Calculated properties

Formula & Space group & Case & Theory & Result \\
\hline
NbRu$_4$Al$_3$ & No. 65 & - & DFT-LDA & density of states N(E) averaged over approximately E$_F$ ± 0.2 eV 0.487 states/eV per atom \\
TaNb$_{11}$ & No. 71 & (010) in-plane biaxial strain of +1% & MACE-MPA-0 (machine-learned potential) & E$_{strained}$ − E$_{unstrained}$ 1.743 meV per atom; average in-plane normal stress (+ tensile, − compressive) 1.387 GPa \\
theta-TaN & P-6m2 & +2.25% shear strain between [1-100] and [11-20] & PET-OMat-S (machine-learned potential) & E$_{strained}$ − E$_{unstrained}$ 3.809 meV per atom; shear stress 4.997 GPa \\
La$_2$PdAgO$_6$ & No. 148 & - & SevenNet-l3i5 (machine-learned potential) & volume 14.1 Å³/atom \\
Sr$_3$Sc$_4$O$_9$ & No. 146 & - & SevenNet-0+D3(BJ) (machine-learned potential) & frequency of the lowest Γ-point optical mode (negative values denote imaginary frequencies) 14.51 cm^-1 \\
KLaTi$_2$O$_6$ & No. 38 & starting from the Amm2 structure & DFT (PBEsol) & E$_f$ -3.19 eV/atom \\
PbHgSe2 & P3m1 & - & DFT (PBEsol) & computed VBM–CBM gap 0.38 eV \\
Ta$_6$CrMo$_5$ & No. 71 & - & WC & density of states N(E) averaged over approximately E$_F$ ± 0.4 eV 0.817 states/eV per atom \\